We ran r2SCAN on Mg2Pt2Ga3 (C2/m) and found that its width of the energy range where the principal components of Re ε differ in sign is 0.00 eV and its avg. Im ε_inter for λ from 800 to 2500 nm is 27.